compound & symmetry & system & theory & remark & density-of-states mass of the electrons in HSE06 [mₑ] \\
\hline
TlSe-type thallium indium disulfide & No. 140 & - & HSE06 with spin-orbit coupling where it matters, at 300 K & - & 0.42 \\
Ag$_2$CdSiS$_4$ & No. 7 & carriers: electrons & HSE06 with spin-orbit coupling where it matters, at 300 K & - & 0.23 \\
strontium pyroantimonate weberite & - & carriers: electrons & HSE06 with spin-orbit coupling where it matters, at 300 K & - & 0.34 \\
Tb$_2$SnS$_5$ & No. 55 & - & HSE06 with spin-orbit coupling where it matters, at 300 K & without spin-orbit coupling & 0.27 \\